Simulation summary

Within DFT-r2SCAN, Ba5Sc6O14 (Cmc21) is found to have a calculated density of 4.26 g/cm3, an energy above the convex hull of competing phases of 128 meV/atom and a cohesive energy of 6.33 eV per atom. Within DFT-r2SCAN, ScFe6In2Sn4 (P6/mmm) is found to have a calculated density of 8.10 g/cm3, a cohesive energy of 3.91 eV per atom and a Fermi-level density of states of 0.469 per eV per atom. Within DFT-HSE06, GeSiO4 (I-4) is found to have a calculated minimum direct band gap of 6.87 eV. Within DFT-HSE06, In3AlAs4 (Amm2) is found to have a magnetic moment per atom of 0.00 μB/atom. Sc4SnSe3 (I4/mmm) was studied in r2SCAN+rVV10, where its magnetic moment per atom equals 0.00 μB/atom. Within DFT-PBEsol, Ba4Zr4Al14Te (P2/m) is found to have a bulk modulus of 34 GPa. The (301) face of K2Pb2Te3 (I213) was studied in r2SCAN+rVV10, where its E_surf equals 0.35 J/m^2. A neutral Be monovacancy in BeCN2 (Pmma) (in the beryllium-rich limit) was studied in DFT-r2SCAN, where its ΔEf equals 2.93 eV. Ba3SrTe4 (Pm-3m) was studied in HSE06+D3, where its calculated band gap equals 2.22 eV. Within r2SCAN+U, Ni19FeO20 (C2/m) is found to have a calculated density of 6.73 g/cm3. Within DFT-r2SCAN, W2GaGeSi2 (Aem2) is found to have a bulk modulus of 206 GPa. Within DFT-r2SCAN, L12 ScGa3 is found to have a magnetic moment per atom of 0.00 μB/atom. Bi2Sc2HfSnO12 (Cmm2) was studied in r2SCAN+rVV10, where its atomic volume equals 12.6 Å3/atom. Within DFT-HSE06, Sn2GeO6 (P321) is found to have a calculated minimum direct band gap of 3.42 eV and a bandgap calculated with spin–orbit coupling (SOC) of 3.42 eV. Within DFT-r2SCAN, Cr3Au2Si6 (Immm) is found to have a magnetic moment per atom of 0.00 μB/atom. Interstitial H in La2MgNi2 (P4/mbm) was studied in DFT-r2SCAN, where its binding energy Eb of one inserted H atom equals 0.70 eV, its volume change on inserting one H atom equals -1.5 Å3 and its H-induced change in net cell magnetic moment (one atom added) equals 0.00 μB.